Q: What does r²SCAN+U give for Ba8Mn8O23 in Amm2, orthorhombic?
A: The electron effective mass is 44.00 m_e.

Q: What does r²SCAN give for La3Rh2Cu2Ge2Si2 in Immm, orthorhombic?
A: The resistivity times mean free path along worst axis is 22.9 ×10⁻¹⁶ Ω m².

Q: What does r²SCAN+U give for BaVF6 in P-1, triclinic?
A: The elastic constant (C44) is 31.6 GPa, the elastic constant (C55) is 33.6 GPa, the elastic constant (C66) is 26.7 GPa, the elastic constant (C14) is 6.5 GPa, the elastic constant (C15) is 0.6 GPa and the elastic constant (C16) is -1.9 GPa.

Q: What does r²SCAN+U give for MnScInF6 in P312?
A: The other spins edge below the valence band top is 0.41 eV and the other spins edge above the conduction band bottom is 0.28 eV.

Task: estimate the r²SCAN result for Hf4NiIr in I422, tetragonal.
Answer: formation energy -0.53 eV/atom

Q: What does r²SCAN give for ScRhPtAu in Pmmm, orthorhombic?
A: The computed band gap is 0.00 eV.

Q: What does r²SCAN give for K5TlF8 in I-4?
A: The electron mass (in the ab plane) is 1.1 m_e and the electron mass (along c) is 1.2 m_e.

Task: estimate the r²SCAN result for YRu2RhC in P4/mmm.
Answer: reflectance (450 nm) 50 %, reflectance (550 nm) 51 %, reflectance (633 nm) 48 % and reflectance (650 nm) 47 %